Computed values

With r2SCAN+rVV10 shifted to the HSE06 gap, we obtain for As₄Ge₂Sn (#111) a refractive index at long wavelengths of 4.01, an electronic permittivity of 16.1, a refractive index at 589 nm of 4.80, a birefringence at long wavelengths of 0.083, a birefringence at 589 nm of 0.057 and an onset of direct absorption at 1 per μm of 1.09 eV.

Calculations on Ba2SiSe4 (P21/m) with r2SCAN+rVV10 shifted to the HSE06 gap yield a refractive index at long wavelengths of 2.32, an electronic permittivity of 5.36, a refractive index at 589 nm of 2.43, a birefringence at long wavelengths of 0.052, a birefringence at 589 nm of 0.060 and a Abbe number of 15.

Calculations on Rb2MnSe2S (P-1) with r2SCAN+rVV10 shifted to the HSE06 gap yield a refractive index at long wavelengths of 2.55, an electronic permittivity of 6.49, a refractive index at 589 nm of 2.25, a birefringence at long wavelengths of 0.654, a birefringence at 589 nm of 0.811 and an onset of direct absorption at 1 per μm of 1.04 eV.

With r2SCAN+rVV10 shifted to the HSE06 gap, we obtain for YCl₃·6H₂O (#13) a refractive index at long wavelengths of 1.60, an electronic permittivity of 2.56, a refractive index at 589 nm of 1.61, a birefringence at long wavelengths of 0.008, a birefringence at 589 nm of 0.008 and a Abbe number of 57.

With r2SCAN+U shifted to the HSE06 gap, we obtain for Be₂CsF₈Ti (#2) a refractive index at long wavelengths of 1.42, an electronic permittivity of 2.01, a refractive index at 589 nm of 1.43, a birefringence at long wavelengths of 0.009, a birefringence at 589 nm of 0.009 and a Abbe number of 84.

Calculations on NiO₃Rb₃ (#12) with r2SCAN+U shifted to the HSE06 gap yield a refractive index at long wavelengths of 1.81, an electronic permittivity of 3.28, a refractive index at 589 nm of 1.89, a birefringence at long wavelengths of 0.143, a birefringence at 589 nm of 0.193 and a Abbe number of 12.

Calculations on kilchoanite (tricalcium disilicate) with r2SCAN shifted to the HSE06 gap yield a refractive index at long wavelengths of 1.65, an electronic permittivity of 2.73, a refractive index at 589 nm of 1.67, a birefringence at long wavelengths of 0.001, a birefringence at 589 nm of 0.001 and a Abbe number of 64. When it is measured, the refractive index is 1.65 (kilchoanite, at 589 nm, greatest principal value). When Ca3Si2O7 (rankinite, P21/c) is measured, the size of the birefringence is 0.009 (single crystal, at 589 nm).

With r2SCAN+rVV10 shifted to the HSE06 gap, we obtain for C13H13N3O3 (P-1) a refractive index at long wavelengths of 1.99, an electronic permittivity of 3.96, a refractive index at 589 nm of 2.44, a birefringence at long wavelengths of 0.840, a birefringence at 589 nm of 1.716 and an onset of direct absorption at 1 per μm of 2.02 eV.

Calculations on K2CmF7 (C2/c) with r2SCAN shifted to the HSE06 gap yield a refractive index at long wavelengths of 2.43, an electronic permittivity of 5.88, a refractive index at 589 nm of 1.28, a birefringence at long wavelengths of 0.200, a birefringence at 589 nm of 0.528 and an onset of direct absorption at 1 per μm of 1.01 eV.

With r2SCAN shifted to the HSE06 gap, we obtain for FeLa₂N₃ (#15) a refractive index at long wavelengths of 3.12, an electronic permittivity of 9.74, a refractive index at 589 nm of 4.02, a birefringence at long wavelengths of 0.129, a birefringence at 589 nm of 0.216 and an onset of direct absorption at 1 per μm of 1.77 eV.

Calculations on Ca₂Rb₃Se₆U (#12) with r2SCAN+rVV10 shifted to the HSE06 gap yield a refractive index at long wavelengths of 2.20, an electronic permittivity of 4.83, a refractive index at 589 nm of 2.36, a birefringence at long wavelengths of 0.078, a birefringence at 589 nm of 0.123 and an onset of direct absorption at 1 per μm of 2.79 eV.

Calculations on LiNa₃Se₆Zr₂ (#12) with r2SCAN shifted to the HSE06 gap yield a refractive index at long wavelengths of 2.63, an electronic permittivity of 6.94, a refractive index at 589 nm of 3.07, a birefringence at long wavelengths of 0.227, a birefringence at 589 nm of 0.463 and an onset of direct absorption at 1 per μm of 2.50 eV.